Computed values

* Si0.5Ge0.5(100), with OH on each dimer's Si and H on its Ge, on alternate sides of the row, inhibitor layer of (dimethylamino)trimethylsilane (bound by SiMe3(NMe2) + H* → SiC3H9* + C2H7N), 1.22 nm² cell: r2SCAN+rVV10 (remark: this method missed its lab check on layers' densities and losses) coverage at saturation, defined by site exhaustion or by further molecules gaining over 0.5 eV less than the first 3.3 molecules per nm²
* W(110) surface covered by half a monolayer of oxygen on triply coordinated sites in a (2×1) pattern, inhibitor layer of butanethiol (bound by BuSH → C4H9S* + ½ H2), supercell area of 1.70 nm²: rev-vdW-DF2//r2SCAN+rVV10 (remark: r2SCAN+rVV10 missed its lab check on layers' densities and losses) coverage at saturation, defined by site exhaustion or by further molecules gaining over 1.3 eV less than the first 5.3 molecules per nm²
* clean Ru(10-10) surface, inhibitor layer of aniline (bound by aniline → C6H6N* + ½ H2), supercell area of 0.92 nm²: RPBE//r2SCAN+rVV10 (remark: r2SCAN+rVV10 missed its lab check on layers' densities and losses; its electronic state is in doubt; this form may be reached only by further steps) coverage at saturation, defined by site exhaustion or by further molecules gaining over 2.0 eV less than the first 4.4 molecules per nm²
* bare amorphous Al2O3, inhibitor layer of (dimethylamino)trimethylsilane (bound by SiMe3(NMe2) → SiC4H12N* + CH3*), 1.11 nm² cell: optB88-vdW//r2SCAN+rVV10 (remark: r2SCAN+rVV10 missed its lab check on layers' densities and losses; one more molecule would fit; one patch of a glass that a learned potential made) coverage at saturation, defined by site exhaustion or by further molecules gaining over 0.6 eV less than the first 0.9 molecules per nm²
* bare cubic TaN(100), distorted, inhibitor layer of trimethoxy(propyl)silane (bound by Si(nPr)(OMe)3 → SiC6H15O3* + ½ H2), supercell area of 1.54 nm²: r2SCAN+rVV10 (remark: this method missed its lab check on layers' densities and losses; its electronic state is in doubt) coverage at saturation, defined by site exhaustion or by further molecules gaining over 1.8 eV less than the first 1.3 molecules per nm²
* clean TiN(100) surface, inhibitor layer of iodoethane (bound by EtI → C2H5* + I*), supercell area of 1.78 nm²: r2SCAN+rVV10 (remark: this method missed its lab check on layers' densities and losses; its electronic state is in doubt) coverage at saturation, defined by site exhaustion or by further molecules gaining over 0.6 eV less than the first 1.7 molecules per nm²
* a-HfO2 (6.7 OH/nm²), inhibitor layer of p-toluidine (bound by toluidine + OH* → C7H8N* + H2O), supercell area of 1.19 nm²: optB88-vdW//r2SCAN+rVV10 (remark: r2SCAN+rVV10 missed its lab check on layers' densities and losses; one patch of a glass that a learned potential made; the full layer is unfavourable at 200 °C and 100 Pa) coverage at saturation, defined by site exhaustion or by further molecules gaining over 0.5 eV less than the first 4.2 molecules per nm²